First-principles data

ScSbSe3 (P21/m), -1% uniaxial strain along [100]; r2SCAN+D3(BJ); maximum distance from Sc to its first-shell neighbors: 2.790 Å; average Poisson strain: 0.285 %